Simulation summary

1. Al2HfO5 (space group Cmcm), temperature: 300, carriers: holes, doping: 19: AMSET in r2SCAN with spin-orbit coupling hole mobility at 300 K (AMSET) 12 cm²/Vs, AMSET thermopower at 300 K for 10¹⁹ cm⁻³ hole doping 304 uV/K, peak thermoelectric power factor (PF) for holes calculated with AMSET at 300 K 7.2 μW/(cm K²)
2. tetragonal SnGe2Si (space group I-42d): AMSET without the carriers' screening of phonons (r2SCAN's bands fitted to HSE06's, with spin-orbit coupling) hole mobility at 300 K (AMSET) 2030 cm²/Vs, peak thermoelectric power factor (PF) for holes calculated with AMSET at 300 K 37.2 μW/(cm K²), AMSET thermopower at 300 K for 10¹⁹ cm⁻³ hole doping 241 uV/K, maximum p-type thermoelectric figure of merit at 300 K (assumed κL) 0.77, second-best-axis μp at 300 K computed with AMSET 1970 cm²/Vs, inverse hole lifetime due to polar phonons in the impurity-free crystal at 300 K 1.9 per ps
3. tetragonal Na2SrCaHg2Bi2 (space group I-42d), temperature: 300, bands: hse06, carriers: holes, doping: 19: AMSET without the carriers' screening of phonons (r2SCAN's bands fitted to HSE06's, with spin-orbit coupling) hole mobility at 300 K (AMSET) 406 cm²/Vs, second-best-axis μp at 300 K computed with AMSET 436 cm²/Vs, POP share of the total hole scattering rate at 300 K (pure crystal) 85 %, inverse hole lifetime due to polar phonons in the impurity-free crystal at 300 K 20.4 per ps, AMSET carrier mobility at a p-type doping level of 10¹⁹ cm⁻³ and T = 300 K 297 cm²/Vs, σ (p = 10¹⁹ cm⁻³, 300 K, AMSET) 479 S/cm
4. tetragonal Tl4CaTe3 (space group I4/mcm), temperature: 300, bands: hse06, carriers: holes, doping: 19: AMSET without the carriers' screening of phonons (r2SCAN's bands fitted to HSE06's, with spin-orbit coupling) hole mobility at 300 K (AMSET) 198 cm²/Vs, second-best-axis μp at 300 K computed with AMSET 166 cm²/Vs, POP share of the total hole scattering rate at 300 K (pure crystal) 99 %, inverse hole lifetime due to polar phonons in the impurity-free crystal at 300 K 53.9 per ps, AMSET carrier mobility at a p-type doping level of 10¹⁹ cm⁻³ and T = 300 K 151 cm²/Vs, σ (p = 10¹⁹ cm⁻³, 300 K, AMSET) 242 S/cm
5. Li2BaSiSe4 (space group I-42m), temperature: 300, bands: hse06, carriers: holes, doping: 19: AMSET (r2SCAN's bands fitted to HSE06's, with spin-orbit coupling) hole mobility at 300 K (AMSET) 18 cm²/Vs, second-best-axis μp at 300 K computed with AMSET 20 cm²/Vs, POP share of the total hole scattering rate at 300 K (pure crystal) 98 %, inverse hole lifetime due to polar phonons in the impurity-free crystal at 300 K 125.5 per ps, AMSET carrier mobility at a p-type doping level of 10¹⁹ cm⁻³ and T = 300 K 28 cm²/Vs, σ (p = 10¹⁹ cm⁻³, 300 K, AMSET) 46 S/cm
6. sulvanite-type Cu3TaTe4, temperature: 300, bands: hse06, carriers: holes, doping: 19: AMSET without the carriers' screening of phonons (r2SCAN's bands fitted to HSE06's, with spin-orbit coupling) hole mobility at 300 K (AMSET) 625 cm²/Vs, second-best-axis μp at 300 K computed with AMSET 625 cm²/Vs, POP share of the total hole scattering rate at 300 K (pure crystal) 89 %, inverse hole lifetime due to polar phonons in the impurity-free crystal at 300 K 5.6 per ps, AMSET carrier mobility at a p-type doping level of 10¹⁹ cm⁻³ and T = 300 K 209 cm²/Vs, σ (p = 10¹⁹ cm⁻³, 300 K, AMSET) 334 S/cm
7. tetragonal InAlSb2 (space group I-42d), temperature: 300, bands: hse06, carriers: holes, doping: 19: AMSET without the carriers' screening of phonons (r2SCAN's bands fitted to HSE06's, with spin-orbit coupling) hole mobility at 300 K (AMSET) 343 cm²/Vs, second-best-axis μp at 300 K computed with AMSET 336 cm²/Vs, POP share of the total hole scattering rate at 300 K (pure crystal) 87 %, inverse hole lifetime due to polar phonons in the impurity-free crystal at 300 K 12.4 per ps, AMSET carrier mobility at a p-type doping level of 10¹⁹ cm⁻³ and T = 300 K 170 cm²/Vs, σ (p = 10¹⁹ cm⁻³, 300 K, AMSET) 273 S/cm [experiment: Al0.5In0.5Sb (alloy, F-43m): hole mobility = 80 cm²/(V s) (298 K)]
8. BaGe2P2 (space group P42mc), temperature: 300, bands: hse06, carriers: holes, doping: 19: AMSET without the carriers' screening of phonons (r2SCAN's bands fitted to HSE06's, with spin-orbit coupling) hole mobility at 300 K (AMSET) 104 cm²/Vs, second-best-axis μp at 300 K computed with AMSET 106 cm²/Vs, POP share of the total hole scattering rate at 300 K (pure crystal) 100 %, inverse hole lifetime due to polar phonons in the impurity-free crystal at 300 K 47.7 per ps, AMSET carrier mobility at a p-type doping level of 10¹⁹ cm⁻³ and T = 300 K 77 cm²/Vs, σ (p = 10¹⁹ cm⁻³, 300 K, AMSET) 124 S/cm
9. monoclinic PbS5 (space group P21/m), temperature: 300, bands: hse06, carriers: holes, doping: 19: AMSET (r2SCAN's bands fitted to HSE06's, with spin-orbit coupling) hole mobility at 300 K (AMSET) 50 cm²/Vs, second-best-axis μp at 300 K computed with AMSET 32 cm²/Vs, POP share of the total hole scattering rate at 300 K (pure crystal) 99 %, inverse hole lifetime due to polar phonons in the impurity-free crystal at 300 K 75.0 per ps, AMSET carrier mobility at a p-type doping level of 10¹⁹ cm⁻³ and T = 300 K 64 cm²/Vs, σ (p = 10¹⁹ cm⁻³, 300 K, AMSET) 103 S/cm
10. Ba2AgAsTe (space group P63/mmc), temperature: 300, bands: hse06, carriers: holes, doping: 19: AMSET without the carriers' screening of phonons (r2SCAN's bands fitted to HSE06's, with spin-orbit coupling) hole mobility at 300 K (AMSET) 100 cm²/Vs, second-best-axis μp at 300 K computed with AMSET 139 cm²/Vs, POP share of the total hole scattering rate at 300 K (pure crystal) 97 %, inverse hole lifetime due to polar phonons in the impurity-free crystal at 300 K 68.9 per ps, AMSET carrier mobility at a p-type doping level of 10¹⁹ cm⁻³ and T = 300 K 57 cm²/Vs, σ (p = 10¹⁹ cm⁻³, 300 K, AMSET) 91 S/cm
11. cubic NaBaHgBi (space group F-43m), temperature: 300, bands: hse06, carriers: holes, doping: 19: AMSET without the carriers' screening of phonons (r2SCAN's bands fitted to HSE06's, with spin-orbit coupling) hole mobility at 300 K (AMSET) 153 cm²/Vs, second-best-axis μp at 300 K computed with AMSET 153 cm²/Vs, inverse hole lifetime due to polar phonons in the impurity-free crystal at 300 K 38.8 per ps, AMSET carrier mobility at a p-type doping level of 10¹⁹ cm⁻³ and T = 300 K 135 cm²/Vs, σ (p = 10¹⁹ cm⁻³, 300 K, AMSET) 217 S/cm, AMSET thermopower at 300 K for 10¹⁹ cm⁻³ hole doping 362 uV/K
12. rhombohedral ScAlCO (space group R-3m), temperature: 300, bands: hse06, carriers: holes, doping: 19: AMSET without the carriers' screening of phonons (r2SCAN's bands fitted to HSE06's, with spin-orbit coupling) hole mobility at 300 K (AMSET) 124 cm²/Vs, second-best-axis μp at 300 K computed with AMSET 186 cm²/Vs, POP share of the total hole scattering rate at 300 K (pure crystal) 69 %, inverse hole lifetime due to polar phonons in the impurity-free crystal at 300 K 17.1 per ps, AMSET carrier mobility at a p-type doping level of 10¹⁹ cm⁻³ and T = 300 K 73 cm²/Vs, σ (p = 10¹⁹ cm⁻³, 300 K, AMSET) 117 S/cm
13. B1 ScN, temperature: 300, bands: hse06, carriers: holes, doping: 19: AMSET without the carriers' screening of phonons (r2SCAN's bands fitted to HSE06's, with spin-orbit coupling) hole mobility at 300 K (AMSET) 384 cm²/Vs, second-best-axis μp at 300 K computed with AMSET 384 cm²/Vs, POP share of the total hole scattering rate at 300 K (pure crystal) 93 %, inverse hole lifetime due to polar phonons in the impurity-free crystal at 300 K 9.4 per ps, AMSET carrier mobility at a p-type doping level of 10¹⁹ cm⁻³ and T = 300 K 242 cm²/Vs, σ (p = 10¹⁹ cm⁻³, 300 K, AMSET) 387 S/cm
14. triclinic Cu2CdP8 (space group P1): AMSET without the carriers' screening of phonons (r2SCAN's bands fitted to HSE06's, with spin-orbit coupling) hole mobility at 300 K (AMSET) 121 cm²/Vs, peak thermoelectric power factor (PF) for holes calculated with AMSET at 300 K 13.7 μW/(cm K²), AMSET thermopower at 300 K for 10¹⁹ cm⁻³ hole doping 278 uV/K, maximum p-type thermoelectric figure of merit at 300 K (assumed κL) 0.33, second-best-axis μp at 300 K computed with AMSET 120 cm²/Vs, inverse hole lifetime due to polar phonons in the impurity-free crystal at 300 K 27.2 per ps
15. half-Heusler TaCoSn, temperature: 300, bands: hse06, carriers: holes, doping: 19: AMSET without the carriers' screening of phonons (r2SCAN's bands fitted to HSE06's, with spin-orbit coupling) hole mobility at 300 K (AMSET) 65 cm²/Vs, second-best-axis μp at 300 K computed with AMSET 65 cm²/Vs, POP share of the total hole scattering rate at 300 K (pure crystal) 78 %, inverse hole lifetime due to polar phonons in the impurity-free crystal at 300 K 18.1 per ps, AMSET carrier mobility at a p-type doping level of 10¹⁹ cm⁻³ and T = 300 K 47 cm²/Vs, σ (p = 10¹⁹ cm⁻³, 300 K, AMSET) 75 S/cm
16. rhombohedral Pt4Ge3Sb2Te3 (space group R3), temperature: 300, bands: hse06, carriers: holes, doping: 19: AMSET without the carriers' screening of phonons (r2SCAN's bands fitted to HSE06's, with spin-orbit coupling) hole mobility at 300 K (AMSET) 1416 cm²/Vs, second-best-axis μp at 300 K computed with AMSET 1576 cm²/Vs, POP share of the total hole scattering rate at 300 K (pure crystal) 88 %, inverse hole lifetime due to polar phonons in the impurity-free crystal at 300 K 5.2 per ps, AMSET carrier mobility at a p-type doping level of 10¹⁹ cm⁻³ and T = 300 K 876 cm²/Vs, σ (p = 10¹⁹ cm⁻³, 300 K, AMSET) 1404 S/cm
17. rhombohedral Li4BaSe3 (space group R-3m), temperature: 300, bands: hse06, carriers: holes, doping: 19: AMSET (r2SCAN's bands fitted to HSE06's, with spin-orbit coupling) hole mobility at 300 K (AMSET) 12 cm²/Vs, second-best-axis μp at 300 K computed with AMSET 14 cm²/Vs, POP share of the total hole scattering rate at 300 K (pure crystal) 97 %, inverse hole lifetime due to polar phonons in the impurity-free crystal at 300 K 153.8 per ps, AMSET carrier mobility at a p-type doping level of 10¹⁹ cm⁻³ and T = 300 K 18 cm²/Vs, σ (p = 10¹⁹ cm⁻³, 300 K, AMSET) 30 S/cm
18. trigonal Cs3Sb2Br9 (space group P-3m1), temperature: 300, bands: hse06, carriers: holes, doping: 19: AMSET (r2SCAN's bands fitted to HSE06's, with spin-orbit coupling) hole mobility at 300 K (AMSET) 5 cm²/Vs, second-best-axis μp at 300 K computed with AMSET 2 cm²/Vs, POP share of the total hole scattering rate at 300 K (pure crystal) 99 %, inverse hole lifetime due to polar phonons in the impurity-free crystal at 300 K 386.9 per ps, AMSET carrier mobility at a p-type doping level of 10¹⁹ cm⁻³ and T = 300 K 13 cm²/Vs, σ (p = 10¹⁹ cm⁻³, 300 K, AMSET) 21 S/cm
19. B1 PbTe: AMSET without the carriers' screening of phonons (r2SCAN's bands fitted to HSE06's, with spin-orbit coupling) hole mobility at 300 K (AMSET) 854 cm²/Vs, peak thermoelectric power factor (PF) for holes calculated with AMSET at 300 K 45.3 μW/(cm K²), AMSET thermopower at 300 K for 10¹⁹ cm⁻³ hole doping 124 uV/K, maximum p-type thermoelectric figure of merit at 300 K (assumed κL) 0.36, second-best-axis μp at 300 K computed with AMSET 854 cm²/Vs, inverse hole lifetime due to polar phonons in the impurity-free crystal at 300 K 32.0 per ps [experiment: hole mobility = 750 cm²/(V s) (fcc, 300 K)]
20. Ag2HgP8 (space group P21/c), temperature: 300, bands: hse06, carriers: holes, doping: 19: AMSET without the carriers' screening of phonons (r2SCAN's bands fitted to HSE06's, with spin-orbit coupling) hole mobility at 300 K (AMSET) 42 cm²/Vs, second-best-axis μp at 300 K computed with AMSET 29 cm²/Vs, POP share of the total hole scattering rate at 300 K (pure crystal) 98 %, inverse hole lifetime due to polar phonons in the impurity-free crystal at 300 K 69.7 per ps, AMSET carrier mobility at a p-type doping level of 10¹⁹ cm⁻³ and T = 300 K 38 cm²/Vs, σ (p = 10¹⁹ cm⁻³, 300 K, AMSET) 61 S/cm
21. monoclinic PbS2 (space group P2), temperature: 300, bands: hse06, carriers: holes, doping: 19: AMSET (r2SCAN's bands fitted to HSE06's, with spin-orbit coupling) hole mobility at 300 K (AMSET) 31 cm²/Vs, second-best-axis μp at 300 K computed with AMSET 22 cm²/Vs, POP share of the total hole scattering rate at 300 K (pure crystal) 96 %, inverse hole lifetime due to polar phonons in the impurity-free crystal at 300 K 112.6 per ps, AMSET carrier mobility at a p-type doping level of 10¹⁹ cm⁻³ and T = 300 K 57 cm²/Vs, σ (p = 10¹⁹ cm⁻³, 300 K, AMSET) 91 S/cm
22. KAg3Sn4Si6As12 (space group R3m), temperature: 300, bands: hse06, carriers: holes, doping: 19: AMSET without the carriers' screening of phonons (r2SCAN's bands fitted to HSE06's, with spin-orbit coupling) hole mobility at 300 K (AMSET) 110 cm²/Vs, second-best-axis μp at 300 K computed with AMSET 71 cm²/Vs, POP share of the total hole scattering rate at 300 K (pure crystal) 90 %, inverse hole lifetime due to polar phonons in the impurity-free crystal at 300 K 25.3 per ps, AMSET carrier mobility at a p-type doping level of 10¹⁹ cm⁻³ and T = 300 K 74 cm²/Vs, σ (p = 10¹⁹ cm⁻³, 300 K, AMSET) 118 S/cm
23. trigonal AgScSe2 (space group P-3m1): AMSET without the carriers' screening of phonons (r2SCAN's bands fitted to HSE06's, with spin-orbit coupling) hole mobility at 300 K (AMSET) 98 cm²/Vs, peak thermoelectric power factor (PF) for holes calculated with AMSET at 300 K 2.9 μW/(cm K²), AMSET thermopower at 300 K for 10¹⁹ cm⁻³ hole doping 160 uV/K, maximum p-type thermoelectric figure of merit at 300 K (assumed κL) 0.08, second-best-axis μp at 300 K computed with AMSET 123 cm²/Vs, inverse hole lifetime due to polar phonons in the impurity-free crystal at 300 K 53.6 per ps
24. rhombohedral Cs2NaPd3IrTe6 (space group R-3m), temperature: 300, bands: hse06, carriers: holes, doping: 19: AMSET without the carriers' screening of phonons (r2SCAN's bands fitted to HSE06's, with spin-orbit coupling) hole mobility at 300 K (AMSET) 22 cm²/Vs, second-best-axis μp at 300 K computed with AMSET 25 cm²/Vs, POP share of the total hole scattering rate at 300 K (pure crystal) 87 %, inverse hole lifetime due to polar phonons in the impurity-free crystal at 300 K 70.7 per ps, AMSET carrier mobility at a p-type doping level of 10¹⁹ cm⁻³ and T = 300 K 16 cm²/Vs, σ (p = 10¹⁹ cm⁻³, 300 K, AMSET) 26 S/cm